## TiIr in Cmmm
PET-OMat-S (machine-learned potential) results
bulk elastic modulus: 214 GPa

## cubic ZnZr3 in #221
DFT (PBEsol) results
bulk elastic modulus: 103 GPa

## chalcopyrite AgGaS2 in I-42d
r2SCAN meta-GGA results
bulk elastic modulus: 70 GPa
lab value: bulk modulus = 66.8 GPa

## rhombohedral Cd3MgSTe3 in #160
PET-OMat-S (machine-learned potential) results
bulk elastic modulus: 37 GPa